Computed values

compound, symmetry, system, functional, remark, result
(101)-oriented tetragonal Mn3Ni2 surface, "P4/mmm, No. 123", 10.8 Å thick, GGA-PBEsol, doubtful, density of states within about 0.2 eV of the Fermi level 0.884 states/eV per atom; spin polarisation near the Fermi level -19.00 %; largest spin moment on one atom 3.885 μB
tetragonal Ir5Nb4V, "P4/mmm, No. 123", -, rev-vdW-DF2, -, density of states within about 0.2 eV of the Fermi level 0.910 states/eV per atom
Zr2TiVN4, R3m, -, r²SCAN, -, density of states within about 0.2 eV of the Fermi level 0.470 states/eV per atom
(11-20)-oriented rhombohedral GeLaSeY surface, "R3m, No. 160", 8.4 Å thick, MS1, -, density of states within about 0.2 eV of the Fermi level 0.429 states/eV per atom
(110)-oriented tetragonal AgSn surface, "I4/m, No. 87", 7.5 Å thick, GGA-PBEsol, -, density of states within about 0.2 eV of the Fermi level 0.408 states/eV per atom
NaO3, Imm2, "(010) surface, 16.2 Å film", r²SCAN, -, density of states within about 0.2 eV of the Fermi level 0.345 states/eV per atom
(10-10)-oriented layered LiMoO2 surface, "R-3m, No. 166", 5.6 Å thick, r²SCAN, -, density of states within about 0.2 eV of the Fermi level 0.293 states/eV per atom
(110)-oriented tetragonal Cu2Pd3W surface, "P4/mmm, No. 123", 7.8 Å thick, GAM, doubtful, density of states within about 0.2 eV of the Fermi level 0.696 states/eV per atom
(110)-oriented tetragonal CoFe2NiPt2 surface, "P4mm, No. 99", 5.6 Å thick, HSE, -, density of states within about 0.2 eV of the Fermi level 0.332 states/eV per atom; largest spin moment on one atom 3.646 μB
Ni4Au2Si7, C2/m, "(001) surface, 22.4 Å film", rMS-RPBEl, -, density of states within about 0.2 eV of the Fermi level 0.308 states/eV per atom
orthorhombic GaLa2NiSi2, "Imm2, No. 44", -, rMS-RPBEl, -, density of states within about 0.2 eV of the Fermi level 0.620 states/eV per atom
Zr3SiN, Cmcm, -, MGGAC, -, density of states within about 0.2 eV of the Fermi level 0.433 states/eV per atom
Rh2NiAl3, P4/mmm, "(110) surface, 8.4 Å film", LDA, -, density of states within about 0.2 eV of the Fermi level 0.437 states/eV per atom
Co3Zn2Ge2, -, "(0001) film, about 13 Å thick (on the ordered crystal's own axes)", LDA, -, density of states within about 0.2 eV of the Fermi level 0.623 states/eV per atom
(100)-oriented tetragonal C4TaZr4 surface, "I4/m, No. 87", 7.3 Å thick, r²SCAN, -, density of states within about 0.2 eV of the Fermi level 0.396 states/eV per atom
MoAs2, C2/m, "(110) surface, 12.1 Å film", r2SCAN+SOC, -, density of states within about 0.2 eV of the Fermi level 0.550 states/eV per atom
(010)-oriented monoclinic Au3GaSn surface, "P2_1/m, No. 11", 8.4 Å thick, HSE, -, density of states within about 0.2 eV of the Fermi level 0.302 states/eV per atom
(11-20)-oriented trigonal In6Pd2Rh surface, "P-3m1, No. 164", 6.7 Å thick, GGA-PBEsol, doubtful, density of states within about 0.2 eV of the Fermi level 0.524 states/eV per atom
(11-20)-oriented hexagonal InSn surface, "P-6m2, No. 187", 4.9 Å thick, LDA, doubtful, density of states within about 0.2 eV of the Fermi level 0.626 states/eV per atom
(001)-oriented monoclinic TaW2 surface, "C2/m, No. 12", 12.1 Å thick, GGA-PBEsol, -, density of states within about 0.2 eV of the Fermi level 0.669 states/eV per atom
(10-10)-oriented hexagonal Co3GeTi2 surface, "P6_3/mmc, No. 194", 12.5 Å thick, HSE, -, density of states within about 0.2 eV of the Fermi level 0.557 states/eV per atom
CoPt4, -, "film with its surfaces parallel to the (10-11) planes, ≈7-Å-thick layer, film plane {733} in the underlying cubic frame, outermost Pt exchanged for Pd", r²SCAN, -, density of states within about 0.2 eV of the Fermi level 1.259 states/eV per atom; spin polarisation near the Fermi level -28.34 %; largest spin moment on one atom 2.227 μB
SrAuAg, P-6m2, -, LDA, -, density of states within about 0.2 eV of the Fermi level 0.307 states/eV per atom; mean Fermi velocity 8.375 10⁵ m/s; shear modulus (Hill average) 23.32 GPa; Young's modulus (Hill average) 61.80 GPa; elastic constant C11 121.3 GPa; elastic constant C12 78.47 GPa
Co5Te6, -, "film with its surfaces parallel to the (10-11) planes, roughly 11 Å in thickness, outermost Te sites occupied by Se", HSE, -, density of states within about 0.2 eV of the Fermi level 0.353 states/eV per atom
Ti2VSi2Ge, Cmmm, "(010) surface, 6.4 Å film", r²SCAN, doubtful, density of states within about 0.2 eV of the Fermi level 0.612 states/eV per atom; spin polarisation near the Fermi level -6.44 %; largest spin moment on one atom 1.349 μB
tetragonal Pd5ScZn4, "P4/mmm, No. 123", -, HSE, -, density of states within about 0.2 eV of the Fermi level 0.269 states/eV per atom
In8Se, -, "film with its surfaces parallel to the (100) planes, roughly 11 Å in thickness, outermost In sites occupied by Fe", GGA-PBEsol, -, density of states within about 0.2 eV of the Fermi level 0.791 states/eV per atom; spin polarisation near the Fermi level -41.37 %; largest spin moment on one atom 2.419 μB
tetragonal AlAuNb, "I4mm, No. 107", -, GGA-PBEsol, -, density of states within about 0.2 eV of the Fermi level 0.581 states/eV per atom; mean Fermi velocity 3.712 10⁵ m/s; shear modulus (Hill average) 63.19 GPa; Young's modulus (Hill average) 168.6 GPa; elastic constant C11 240.6 GPa; elastic constant C12 129.1 GPa
C49 TiSi2, Cmcm, "(110) surface, 10.2 Å film", GGA-PBEsol, -, density of states within about 0.2 eV of the Fermi level 0.477 states/eV per atom
(11-20)-oriented rhombohedral BaGe2Pd surface, "R-3m, No. 166", 4.3 Å thick, HSE03+SOC, doubtful, density of states within about 0.2 eV of the Fermi level 0.424 states/eV per atom
orthorhombic PdTa4, "Fmmm, No. 69", -, r2SCAN-L, -, density of states within about 0.2 eV of the Fermi level 1.021 states/eV per atom
(100)-oriented tetragonal Cr4Ru surface, "I4/m, No. 87", 12.8 Å thick, HSE12s, -, density of states within about 0.2 eV of the Fermi level 0.671 states/eV per atom